vdW-DF-cx run on RuOsTe2Se2 [C2] (remark: doubtful: it includes the strain energy of another functional's geometry) finished: energy relative to the composition-weighted average of OsTeSe and RuTeSe in their P2/m forms = -1.651 meV/atom